We ran r²SCAN on a (101) slab of ordered Ta2Ge0.5Si0.5 (P4/mcc, No. 124) (3.9 Å thick film) and found that its calculated E_gap is 0.0 eV.